First-principles data

PET-OMAD-S (machine-learned potential) gives In3Ga2AlN6 [Cm] a lowest optical phonon at the zone centre (negative if imaginary) of 82.73 cm⁻¹.
revPBE gives alpha-MoSi2 [I4/mmm] a density of states at the Fermi level of 0.083 states/eV per atom and an energy relative to the P6222 structure of -26.57 meV/atom.